Compound, Case, Functional, TS bond length of the new Si-C bond [Å], TS bond length of the new Al-H bond [Å], TS bond length of the scissile Si-H bond [Å], TS bond length of the scissile Al-C bond [Å], Lower limit on νi of the TS imaginary mode [1/cm]
"Si(100)-(2×1), with one H on each dimer atom", "reaction Si-H* + AlMe2Cl → Si-Me* + AlHMeCl (ligand's swap with surface hydrogen), 1.18 nm² cell", r²SCAN+rVV10, 2.42, 1.67, 1.70, 2.04, 210